Q: What does r²SCAN+rVV10 give for BaIrNiSi₂ (space group #119)?
A: The mean density of states in a window of roughly ±0.2 eV centred on EF is 0.485 states/eV per atom.